crystal, space group, functional, cohesive energy E_coh from ACFDT-RPA [eV per atom], E_f (RPA) [eV per atom]
Hf3GeC2, Cmcm, the RPA on formation and cohesion (on r2SCAN's orbitals), 6.99, -0.80